Computed values

Crystal & Space group & System & Method & Remark & Result \\
\hline
Al-Sn compound AlSn & P$\bar{6}$m2 & -1.5% uniaxial strain along [0001] & DFT (LDA) & - & volume 23.6 A^3/atom \\
tantalum niobium oxide TaNbO$_5$ & Pmn2$_1$ & -3% uniaxial strain along [001] & DFT (r2SCAN) & - & distance from oxygen to the furthest atom in its first coordination sphere 2.172 angstrom; strain averaged over the two transverse directions 1.058 % \\
strontium neodymium cobalt oxide SrNdCo$_4$O$_7$ & C2 & - & PBE+U & - & volume 13.9 A^3/atom \\
In3GaSb4 & P-43m & - & PET-OMAD-S (machine-learned potential) & - & enthalpy of formation -0.08 eV atom⁻¹ \\
Fe-Co-Pt compound Fe$_3$Co$_2$Pt$_7$ & P$\bar{4}$m2 & - & MACE-MPA-0 (machine-learned potential) & - & c$_{44}$ 126.3 GPa; Hill-averaged Poisson ratio 0.311; longitudinal sound velocity v$_l$ (polycrystalline) 4.845 km/s; isotropic aggregate V$_S$ 2.538 km/s; θ$_D$ from elastic constants 348.5 K \\
HAlO$_2$ & - & 2D sheet, +1.2% uniaxial strain in its plane, at right angles to a shortest lattice vector & revPBE & - & EA 1.08 eV \\
TiNbGeSi$_3$ & C2 & +1% uniaxial strain along [100] & DFT-PBEsol & - & lattice parameter a 4.873 angstrom; lattice parameter b 8.325 angstrom; cell length c 4.948 angstrom; mass per unit volume 5.652 g/cm^3; mean nearest-neighbor separation 2.558 angstrom; shortest Si–X distance (X in the first shell) 2.542 angstrom \\
Ge4SSe2Te & Pm & +1.5% uniaxial strain along [100] & r2SCAN+rVV10 & - & distance from selenium to the furthest atom in its first coordination sphere 2.571 angstrom; strain averaged over the two transverse directions -0.421 % \\
lutetium vanadium oxide LuVO$_3$ & Pm$\bar{3}$m & - & PBEsol+U & - & theoretical E$_g$ 0.00 eV \\
gallium-I & - & - & DFT-PBE & - & electronic DOS in a window of about ±0.2 eV centered on the Fermi energy 0.217 states/eV per atom \\
Ga$_3$AlP$_2$As$_2$ & Pm & +1.6% biaxial strain in the (001) plane & DFT-PBE & - & theoretical minimum direct band gap 0.909 eV \\
Zr2Nb4C3N3 & P3m1 & - & vdW-DF & - & electronic DOS in a window of about ±0.4 eV centered on the Fermi energy 0.316 states/eV per atom \\
InAlPSb & R3m & +2% biaxial strain in the (0001) plane & DFT-PBEsol & - & E$_{strained}$ − E$_{unstrained}$ 8.061 meV/atom; average of the two in-plane principal stresses (tension taken as positive) 2.313 GPa \\
bismuth gallium nitride BiGaN$_2$ & P4/mmm & - & PET-MAD-S 1.6 (machine-learned potential) & - & bulk elastic modulus 158 GPa \\
MoSSe & - & 2D sheet, +4.8% biaxial strain in its plane & revPBE & - & ionization potential (IP) 5.31 eV \\
Bi$_2$InSbSe$_6$ & - & 2D sheet & HSE06@PBE & doubtful & EA 4.59 eV \\
Fe-Pt-Ni compound FePtNi & P3m1 & - & EAM (force field) & - & volume 12.1 A^3/atom \\
yttrium indium nitride YIn$_3$N$_4$ & Pmmm & - & PW91 & doubtful & electronic DOS in a window of about ±0.2 eV centered on the Fermi energy 0.011 states/eV per atom \\
PtPdSe$_2$S$_2$ & - & 2D sheet, +0.8% biaxial strain in its plane & DFT-PBEsol & doubtful: the cell may not be fully relaxed & ionization potential (IP) 5.53 eV \\
HfTa2CN2 & P3m1 & - & DFT-PBEsol & - & ρ × λ parallel to the c axis 7.346 10⁻¹⁶ Ω m² \\
Sn2CGe & P-4m2 & at 6 GPa & PW91+SOC & - & D(E$_F$) 0.105 states/eV per atom \\
SiGe$_{11}$ & P3m1 & - & PET-OMAD-S (machine-learned potential) & - & lowest q = 0 optical phonon frequency ν$_{opt}$ (minus sign if imaginary) 39.55 cm⁻¹ \\
Si$_3$CGe$_2$ & Cm & - & vdW-DF-cx & - & volume 17.6 A^3/atom \\
gallium aluminum nitride GaAl$_2$N$_3$ & P3m1 & - & PBE+D3 & doubtful & hole effective mass (harmonic mean over directions) 0.574 mₑ \\